Calculated properties

Li4MnO16P4V3 (space group Pm); HSE06; calculated Eg^dir: 4.03 eV